With r2SCAN+rVV10, we obtain for copper aluminum ditelluride (space group P-42m) a volume per atom of 26 Å^3/atom. With DFT-r2SCAN, we obtain for Sr2Ce2O5 (space group Cmcm) a shear elastic modulus of 34 GPa and a Young's modulus of elasticity of 92 GPa. With DFT-r2SCAN, we obtain for SRO (space group Cmcm) a heat of formation of -2.0 eV/atom. With DFT-r2SCAN, we obtain for Sc5O4N2 (space group P-3m1) a density of 4.25 g cm⁻³, an energy relative to competing phases of 86 meV atom⁻¹, an atomisation energy per atom of 6.82 eV/atom and a D(EF) of 0.10 per eV per atom. Calculations on Sr2PtBON (space group P4/nmm) with r2SCAN+rVV10 yield a heat of formation of -1.7 eV/atom. With a learned potential, on slabs that it relaxed and DFT didn't, we obtain for Fe6GeTe3 (space group P63/m) a mean surface energy γ of the equilibrium morphology (slabs relaxed by ML force field, not by DFT) of 0.67 J m⁻², a Wulff area fraction of the main facet family from slabs relaxed with a machine-learning potential but not with DFT of 64 %, a flatness of the Wulff construction from slabs optimized with a machine-learned interatomic potential and not with DFT of 1, a Wulff shape elongation (MLIP-relaxed slabs, no DFT relaxation) of 1.67 and an ECS sphericity from MLFF-relaxed slabs without DFT relaxation of 0.90. Calculations on AgZn7Ta16O48 (space group C2/m) with r2SCAN, from the elastic constants yield a vL (polycrystal) of 6.10 km s⁻¹, a polycrystalline shear wave velocity vs of 3.17 km s⁻¹ and a Debye characteristic temperature from elastic data of 459 K. Calculations on samarium tantalum oxynitride (space group P212121) with GW (G0W0@r2SCAN) (remark: 4f levels left out) yield a theoretical E_gap of 2.4 eV. With DFT-HSE06, we obtain for KGdI4 (space group P2/m) a theoretical E_gap of 3.6 eV. Calculations on Ba2Si2Se (space group C2/c) with DFT-HSE06 yield a theoretical E_gap of 1.5 eV. Calculations on Cd3GeTe4 (space group I-42m) with r2SCAN+rVV10 yield a density of 5.39 g cm⁻³, an energy relative to competing phases of 117 meV atom⁻¹ and an atomisation energy per atom of 2.55 eV/atom. With DFT-HSE06, we obtain for ZnHf3V8O24 (space group P-1) (remark: the magnetic order is undecided) a total magnetic moment per atom of 0.2 μB per atom. Calculations on NaPd3Ge2 (space group Imma) with DFT-r2SCAN yield a total magnetic moment per atom of 0.0 μB per atom. Calculations on Nb2Co2Sn (space group P4/mbm) with DFT-r2SCAN yield a bulk modulus B0 of 177 GPa. Calculations on the (10-10) surface of NaLi2SF (space group P63/mmc) with r2SCAN+rVV10 yield an ionization potential (semilocal DFT) of 4.66 eV and a χ (semilocal DFT) of 0.92 eV. Calculations on Fe9Sn5 (space group P-6m2) with DFT-r2SCAN yield a heat of formation of 0.1 eV/atom.